Simulation summary

## Ge grown at 600 °C and doped with Ga to 10^17.5 cm⁻³
VASP (PBEsol) results
base-10 logarithm of the hole concentration per cm³: 18.79
acceptor ionization energy EA: 0.00790 eV

## RaAl3 (Cmcm, orthorhombic), H(i) center
r2SCAN results
binding energy Eb of one inserted H atom: 0.57 eV
relaxation volume of one H interstitial: -1.3 Å3
change in total magnetization of the cell upon insertion of one H atom: 0.90 μB

## NpCoSb2 (P4/nmm, tetragonal)
r2SCAN results
maximum on-site magnetic moment: 3.73 μB
magnetization: 0.00 T
magnitude of the spin polarisation of the Fermi-level density of states: 0.0 %
ferromagnetic stabilization energy relative to the lowest competing magnetic order: -91 meV per magnetic atom

## Si: silicon with 1 B, 1 P and 1 H added, and 1 Si removed, in charge state +1, structure 191a16
r2SCAN results
total energy change from the initial state: -1.73 eV

## PbZn2TiO6 (R3, rhombohedral)
G0W0 from r2SCAN results
calculated electronic energy gap Eg in the G0W0 approximation: 2.65 eV

## SiO2: α-quartz with 3 C and 1 H added, and 3 Si removed, in charge state +1, structure c9850f
Our DFT code (PBEsol) results
total energy change from the initial state: 2.04 eV

## B2 PdBe (Pm-3m), (210) surface
PBE results
WF: 4.6 eV

## SrAlH4I (P4/n)
HSE06 results
calculated direct band gap: 5.03 eV

## TaV2SbO10 (P2_1/c, monoclinic)
r2SCAN+rVV10 results
ΔHf: -2.4 eV per atom

## Y3Si5/Si junction with La-first stacking and 2/3 of plane 1 occupied by Ga at a doping level of 3 × 10²⁰/cm³
PBEsol results
work per unit area to separate the interface into two free surfaces: 2.46 J m-2
depth of the Fermi level in the slab's own bands: 0.00 eV

## BaTa2O6 (P4/mmm, tetragonal)
r2SCAN+rVV10 results
theoretical density: 7.82 g cm⁻³
cohesive energy: 7.27 eV per atom
measured: BaTa2O6 (hexagonal, P6/mmm): density 7.65 g/cm³ (experimental density)

## BaAgP (P4/nmm, tetragonal)
r2SCAN+rVV10 results
ΔHf: -0.8 eV per atom

## Pb2TeI2(0001) (P-3m1, trigonal)
r2SCAN+rVV10 results
E_vac − E_VBM: 6.1 eV

## φ-AgIn2 (I4/mcm), (110) surface
PBE results
surface energy: 0.5 J m-2

## Cs5C8(0001) (R-3m, rhombohedral), terminated at a different atomic plane
r2SCAN+rVV10 results
surface energy: 0.1 J m-2

## Hg in Al6Ga30N36
VASP (PBE+U) results
Eb (hole capture): 0.530 eV
radiative capture coefficient Cn: 0.335 10⁻¹³ cm³/s

## Y3Cu2Al7 (R-3m, rhombohedral)
r2SCAN results
net spin moment: 0.0 μ_B/atom

## 5% CdTe-alloyed ZnTe:P (N_P = 10^19.3 cm⁻³, T_growth = 1000 °C, anion share = 0.2)
VASP (PBEsol) results
base-10 logarithm of the hole concentration per cm³: 19.31
base-10 logarithm of the compensating charge per cubic centimeter: 14.92
μ − μ_sat: -0.557 eV

## LiAlSi (F-43m), (311) surface
r2SCAN+rVV10 results
surface energy: 1.3 J m-2

## Li5O2(OH) (P21/m), element: Li, temperature: 600, vacancies: 2
PET-MAD corrected by r2SCAN, by classical dynamics results
Arrhenius activation energy of lithium diffusivity with 2% of lithium sites unoccupied from MD simulations using a DFT-corrected machine-learning potential: 0.59 eV

## GaN:As
VASP (PBE) results
Et − Ev: 0.1627 eV
Eb (hole capture): 0.00124 eV
emitted photon energy hν: 2.94 eV
radiative capture coefficient Cn: 9.68 10⁻¹³ cm³/s

## MgSnO3 (Pnma, orthorhombic)
HSE06 results
calculated direct band gap: 4.01 eV

## monoclinic Li2ZrO3
r2SCAN+rVV10 results
volume: 10 A^3/atom

## Mg(NH2)2 (I-42d), (100) surface
r2SCAN+rVV10 results
surface energy: 0.5 J m-2